At the r²SCAN level, NbC (niobium carbide) in #225 (stretched along [110], otherwise unconstrained) (remark: past the first instability in r2SCAN) shows a length of the most stretched Nb–C bond at 40% tensile strain of 2.649 angstrom, a length of the most stretched Nb–C bond at 42.5% tensile strain of 2.681 angstrom and a length of the most stretched Nb–C bond at 45% tensile strain of 2.711 angstrom.